[r2SCAN+U+rVV10] CaLaFeWO6 (P1), (1-12) surface: E_surf = 1.4 J/m2